compound; symmetry; case; functional; result; experimental value
NiCu4; I4/m; -2.4% biaxial strain in the (001) plane; GGA-PBEsol; lowest zone-centre optic mode frequency (negative when imaginary) 179.3 cm^-1; -
In3GaN2As2; Cm, No. 8; +1% (010) biaxial strain, out-of-plane dimension fixed; GAM; lowest zone-centre optic mode frequency (negative when imaginary) 54.71 cm^-1; -
Cd4Zn3S6Se; R3m, No. 160; -; Stillinger-Weber (force field); lowest zone-centre optic mode frequency (negative when imaginary) 35.14 cm^-1; -
Cs2SiCl4Br2; I4/mmm; -; LDA; lowest zone-centre optic mode frequency (negative when imaginary) 55.42 cm^-1; -
MgCd2ZnSe4; Pm, No. 6; at a pressure of 2 GPa; GGA-PBEsol; lowest zone-centre optic mode frequency (negative when imaginary) 26.61 cm^-1; -
Sc2LaAl9; R-3m; -; GGA-PBEsol; "lowest zone-centre optic mode frequency (negative when imaginary) 101.7 cm^-1; ρ_ph(300 K) in the ab plane 28.89 μΩ·cm; phonon resistivity ρ_ph parallel to c at room temperature 41.53 μΩ·cm; dimensionless electron–phonon coupling λ_el-ph 0.352; electronic mean free path at room temperature 6.121 nm"; -
BeHgCdTe3; Imm2; -; GGA-PBEsol; lowest zone-centre optic mode frequency (negative when imaginary) 24.67 cm^-1; -
rock-salt MgSe; Fm-3m; -4.5% uniaxial strain along [111], other dimensions held; r²SCAN; "lowest zone-centre optic mode frequency (negative when imaginary) 206.6 cm^-1; average ε_∞ 5.774; isotropically averaged refractive index n(λ → ∞) 2.403; refractive index difference n_e − n_o -0.016"; "unstrained MgSe (rock salt, Fm-3m): refractive index = 2.44 (at 589 nm); unstrained MgSe (rock-salt, Fm-3m): electronic permittivity = 5.95"
Pt3TeS2Se3; Cm, No. 8; -; rVV10; lowest zone-centre optic mode frequency (negative when imaginary) 65.27 cm^-1; -
Sr4Te3; R-3m, No. 166; -; PET-OMat-S+D3(BJ) (machine-learned potential); lowest zone-centre optic mode frequency (negative when imaginary) 38.57 cm^-1; -
NaAg4Br5; I4/mmm, No. 139; -; GFN1-xTB (tight binding); lowest zone-centre optic mode frequency (negative when imaginary) 16.56 cm^-1; -
MgCd3S4; P3m1, No. 156; -; r²SCAN; lowest zone-centre optic mode frequency (negative when imaginary) 35.75 cm^-1; -
MoCo2B2; I4/mmm, No. 139; -; PET-OMat-S (machine-learned potential); lowest zone-centre optic mode frequency (negative when imaginary) 142.7 cm^-1; -
HfZr2SiO8; I-42m, No. 121; at a pressure of 5 GPa; GGA-PBEsol; "lowest zone-centre optic mode frequency (negative when imaginary) 131.1 cm^-1; average ε_∞ 4.933; isotropically averaged refractive index n(λ → ∞) 2.221; refractive index difference n_e − n_o -0.078"; -
Mo2Ru3Ni; P3m1, No. 156; -; HSE; lowest zone-centre optic mode frequency (negative when imaginary) 62.16 cm^-1; -
pyrite-type SiO2; Pa-3; at 6 GPa; r²SCAN; "lowest zone-centre optic mode frequency (negative when imaginary) 349.5 cm^-1; average ε_∞ 3.703; isotropically averaged refractive index n(λ → ∞) 1.924; refractive index difference n_e − n_o 0.000"; "SiO2 (amorphous) at ambient pressure: electronic permittivity = 2.25, refractive index = 1.458 (visible); SiO2 (quartz, P3121) at ambient pressure: size of the birefringence = 0.0087 (single crystal, at 1053 nm)"